First-principles data

When interstitial oxygen in amorphous InGaZnO₄ (site with a peroxide configuration at q = 0, O–Ga = 1.91 Å and O–In = 2.63 Å on one O, O–In = 2.17 and 2.24 Å on the other) is calculated with HSE06 (remark: a learned potential made the glass; not checked against measurements, and a related check on crystals missed; one site in one model; includes a lasting rearrangement of the glass), the ε(−2/0) − Ev is 1.36 eV.
When tetrakis(tert-butoxo)hafnium adsorbed on a full inhibitor layer of butylphosphonic acid (bound by BuPO3H2 + OH* → PC4H10O3* + H2O; 3.3 per nm²), less one molecule per cell, on amorphous HfO₂ surface bearing 6.7 OH groups per nm² (1.19 nm² surface unit cell) is calculated with HSE06-D3(BJ)//r2SCAN+rVV10 (remark: not checked against measurements; crowded by its periodic images; one patch of a glass that a learned potential made), the E_ads of the molecule (negative = bound) is -1.32 eV.
We ran PBEsol on one adsorbed copper atom at a step with a triangular microfacet (B type) on the (111) surface of iridium (remark: the same calculation in r2SCAN+rVV10 missed its lab check on barriers) and found that its hopping activation energy on the upper side of the step, on the terrace is 0.168 eV, its activation energy for adatom hopping along the foot of the step is 0.558 eV, its energy barrier for an adatom at the upper step edge to hop down to the lower terrace is 0.404 eV and its Ehrlich–Schwoebel barrier for hopping (step-descent saddle energy minus terrace saddle energy) is 0.188 eV.
When the surface step NH₃* + O* ⟶ NH₂* + OH* on CoSi₂(111) terminated by Si is calculated with r2SCAN+rVV10//rev-vdW-DF2 (remark: the same calculation in rev-vdW-DF2 missed its lab check; a lower minimum lies just before the saddle; the top lies below the separated reactants or products), the energy barrier measured from the isolated adsorbed reactants is -0.36 eV.
When the reaction Si-O + HF → Si-F + H-O of one molecule with one Si-O bond in amorphous SiOₓ with x = 1.75 (modelled as Si40O70) (at one 1.63 Å bond picked as typical, with the attacked Si bonded to 3 O and 1 Si, and the leaving O to 2 Si at an angle of 147° to the bond) is calculated with r2SCAN+rVV10 (remark: this method missed its lab check on reaction energies; the glass is a bond-switching model; the attacked bond doesn't fully break), the ΔG_rxn (25 °C, each gas at 1 bar) is 1.06 eV, the ΔG_rxn (400 °C, each gas at 1 bar) is 1.62 eV and the ΔG_rxn (900 °C, each gas at 1 bar) is 2.36 eV.
We ran HSE06 on the Al–C complex (AlSi–CSi) in beta-Si₃N₄ (charge 0, spin 1/2, about C1 symmetry, nucleus: N with 3 Si at 1.74 to 1.75 Å, 2.82 Å from the atom with the most spin) and found that its local p-channel spin population (PAW-sphere projection) is 0.037 electrons.
We ran optB88-vdW//rev-vdW-DF2 on H–I bond scission in HI* to give H* and I* on Si-terminated tetragonal MoSi₂(112) in the presence of 14.5 preadsorbed O per nm² (1.24 nm² surface supercell) (remark: the same calculation in rev-vdW-DF2 missed its lab check on clean surfaces' barriers; the surface itself rearranges; the layer has a lower arrangement that the search missed; may include a further rebuilding of the surface) and found that its barrier height from the adsorbed reactant to the transition state is 0.17 eV.
We ran harmonic transition-state theory on RPBE//rev-vdW-DF2 on the SiH₂F₂* → SiHF₂* + H* step on the Si-terminated PtSi(011) slab (axes b < a < c) and found that its log10 of the reverse reaction rate per site in s⁻¹ at unit coverages and 300 °C is -0.3 and its log10 of the probability of reaction per surface impingement from the gas at 300 °C is -7.1.
We ran PBEsol on YMgCu4 in F-43m (r2SCAN structure) and found that its mean Fermi velocity vF is 5.53 ×10⁵ m/s.
When a two-atom system of uncharged S and Cr in free space (lowest state found, referenced to the free atoms) is calculated with scalar-relativistic CCSD(T) (remark: not checked against measurements), the potential energy of interaction with the atoms 0.2 Å apart is 7415.3 eV, the potential energy of interaction with the atoms 0.25 Å apart is 4753.8 eV, the potential energy of interaction with the atoms 0.3 Å apart is 3121.8 eV, the potential energy of interaction with the atoms 0.35 Å apart is 2120.6 eV, the potential energy of interaction with the atoms 0.4 Å apart is 1496.8 eV and the potential energy of interaction with the atoms 0.45 Å apart is 1084.8 eV.
When decomposition of adsorbed SiH(CH₃)₃ to adsorbed SiH(CH₃)₂ and adsorbed CH₃ on the Ni(111) surface is calculated with harmonic transition-state theory on r2SCAN+rVV10//rev-vdW-DF2 (remark: the same calculation in rev-vdW-DF2 missed its lab check on barriers; it probably has a faster way to split), the lg(k_fwd/s⁻¹) at 200 °C is -0.6, the lg(k_fwd/s⁻¹) at 300 °C is 1.4, the lg(k_fwd/s⁻¹) at 400 °C is 2.9, the log10 of the reverse reaction rate per site in s⁻¹ at unit coverages and 300 °C is -8.4 and the log10 of the probability of reaction per surface impingement from the gas at 300 °C is -9.6.
In experiments on SiC (4H, P63mc), the defect level below the conduction band is 410 meV (for S, donor, deeper level, assigned to cubic site, Hall effect) and the defect level below the conduction band is 275 meV (for S, donor, shallower level, assigned to hexagonal site, Hall effect). When a S dopant on a C site (SC) in 3C-SiC in F-43m, cubic is calculated with HSE06 (remark: a less sure level; may be too deep), the ε(+1/+2) − Ev is 1.91 eV, the Ec − ε(+1/+2) is 0.32 eV, the ε(0/+1) − Ev is 2.21 eV and the Ec − ε(0/+1) is 0.02 eV.
We ran DD-r2SCAN on an Ag dopant on a Si site (AgSi) in zincblende SiGe in F-43m, cubic (ordered alloy, lowest-energy configuration for each charge state) (remark: the spin is unsure; not checked against measurements) and found that its ε(0/+1) − Ev is 0.17 eV, its d(ET − EV)/dp, +1/0 level is -2 meV/GPa and its pressure coefficient of EC − ε(+1/0) is -15 meV/GPa.
We ran rev-vdW-DF2 on an ordered monolayer of the phosphonic acid C4H11O3P (R-PO(OH)2 → RPO3* + H2, R = butyl) on adsorbate-free Cu(111) surface (coverage 3.64 molecules nm⁻², 1 per surface cell) (remark: this kind of calculation missed its lab check; such changes were mostly too negative) and found that its coating-induced work function change is -0.73 eV.
When the gas-phase dissociative ionization e⁻ + RuCp(CO) → RuCp + CO⁺ + 2 e⁻ is calculated with ωB97M-V//ωB97X-D3(BJ) (remark: not checked against measurements), the thermochemical threshold Eth(0 K) is 16.36 eV.
We ran HSE06 ΔSCF on a Ga atom (bonded to 4 O at 1.84 to 1.91 Å; 3.1 Å into the amorphous In3GaZn2O8 from the interface) in a stack of bilayer of a-Al₂O₃ on top of a-In₃GaZn₂O₈ (remark: atoms' shifts narrowly missed their lab check; one small model of the interface) and found that its gallium 2p binding energy minus its average over the interior of the amorphous In₃GaZn₂O₈ layer is -0.50 eV.
When one H2O molecule in OSG (SiCOH) with one methyl group per Si atom (modeled as Si₂₂C₂₂O₃₃H₆₆) (lowest-energy interstitial site of one cell, centre 2.29 Å from the nearest pristine host atom, shortest contact with the host H···O 2.09 Å, static configuration) is calculated with r2SCAN+rVV10 (remark: the glass is a bond-switching model), the 7th highest harmonic frequency from the guest-only partial Hessian is 140 cm^-1, the 8th highest harmonic frequency from the guest-only partial Hessian is 120 cm^-1 and the 9th highest harmonic frequency from the guest-only partial Hessian is 100 cm^-1.
We ran optB88-vdW//rev-vdW-DF2 on decomposition of adsorbed CHC(O)CCHCHC to adsorbed CCHCHCCO and adsorbed CH on the Rh(211) surface (remark: not checked against measurements) and found that its reaction energy relative to isolated adsorbed species, without coadsorbate interactions is -0.14 eV.
We ran r2SCAN on cleavage along the (111) plane of cubic PtAl₂ in Fm-3m, cubic (fluorite structure, cleaved between atomic layers 1.70 Å apart, both surfaces Al-terminated) and found that its rigid decohesion energy at an opening of 0.15 Å is 0.095 J m-2, its rigid decohesion energy at an opening of 0.3 Å is 0.311 J m-2, its rigid decohesion energy at an opening of 0.45 Å is 0.577 J m-2, its rigid decohesion energy at an opening of 0.51 Å is 0.688 J m-2, its rigid decohesion energy at an opening of 0.6 Å is 0.854 J m-2 and its rigid decohesion energy at an opening of 0.8 Å is 1.207 J m-2.
When SiH₂Cl₂ on Ni/Si-terminated NiSi(111) with preadsorbed Cp (1.9 nm⁻²) (1.54 nm² surface supercell) is calculated with RPBE//rev-vdW-DF2 (remark: the same calculation in rev-vdW-DF2 missed its lab check on clean surfaces; an adsorbed state may be short-lived; the clean surface's cell may differ in width), the adsorption energy difference from the bare surface (positive if weaker) is 0.00 eV.
We ran r2SCAN ΔSCF on a metal with a share of the trapped electrons at an O vacancy holding one H (charge -1; with two electrons trapped on metals) in a-InGaZnO (In:Ga:Zn = 1:3:2) (remark: not checked against measurements; a learned potential made the glass; some sites may ionize in a larger cell; some sites aren't minima in HSE06; some sites include a lasting rearrangement of the glass; most sites are probably less stable than at charge +1) and found that its site-to-site variation (1σ) in the Ga 2p core-level shift across the 14 sites where the atom in question is Ga is 0.32 eV.
When Al in place of one Si atom in the top plane of the Si/Ti-terminated TiSi(210) surface (axes b < c < a) is calculated with rev-vdW-DF2, the height of the aluminum atom over the uppermost atoms of the pristine surface is 0.21 Å, the Al displacement from the ideal lattice site is 0.22 Å, the d_min(Al–Si) is 2.46 Å, the d_min(Al–Ti) is 2.65 Å, the Bader charge of the aluminum atom is -0.21 e and the largest shift in a host atom's position is 0.10 Å.
When the pre-reaction complex for Mo(CO)₅ + Si(OH)(CH₃)(OSiH₃)₂ → MoH(OSi(CH₃)(OSiH₃)₂)(CO)₅ in the gas phase (singlet; second reactant: a molecular model of a silanol beside a methyl; surface modeled: a low-k organosilicate) is calculated with ωB97X-D3(BJ), the r(H–O) of the scissile bond is 0.96 Å, the Mayer bond order of the reaction's scissile H–O bond is 0.91, the r_Mo–H (bond formed during the reaction) is 2.85 Å, the MBO(Mo–H) for the bond formed during the reaction is 0.02, the r_Mo–O (bond formed during the reaction) is 2.34 Å and the MBO(Mo–O) for the bond formed during the reaction is 0.19.
When Hf(NEtMe)4 adsorbed on amorphous Al2O3 with 7.2 OH per nm² (molecular adsorbate, areal density 0.45 nm⁻²) is calculated with r2SCAN+rVV10 (remark: one small patch, and a learned potential made the glass; the surface is metastable, as it has a lower form; at best metastable, as a reacted form is lower in r2SCAN+rVV10), the net charge of the adsorbed species by Bader partitioning is 0.04 e and the E_vac(after adsorption) − E_vac(before adsorption) is -0.46 eV.